Simulation summary

BBr3 adsorbed on α-cristobalite SiO2(101) with 4.9 single silanols per nm², coverage 0.61 per nm², intact by r2SCAN+rVV10 (remark: this method missed its lab check) => adsorption energy (negative if bound) -0.80 eV